Calculated properties

## Au2Mn2O5 (space group P-1)
r²SCAN+U results
mean atomic volume: 12.5 Å³ per atom

## N4Si2Ti (space group P63mc)
r2SCAN results
mean atomic volume: 10.6 Å³ per atom

## Ba3N4Zn3 (space group P4/mmm)
r2SCAN results
mean atomic volume: 20.4 Å³ per atom

## Ge2SbSn (space group Imma)
r²SCAN+rVV10 results
mean atomic volume: 28.8 Å³ per atom

## Al2CaS6Ta (space group P-1)
r2SCAN results
mean atomic volume: 22.5 Å³ per atom

## F36Fe5RbTi5 (space group P2/m)
r²SCAN+U results
mean atomic volume: 15.3 Å³ per atom

## CmPS3 (space group P21/c)
r²SCAN+rVV10 results
mean atomic volume: 22.3 Å³ per atom

## La2O5Pt (space group C2/m)
r²SCAN+rVV10 results
mean atomic volume: 15.3 Å³ per atom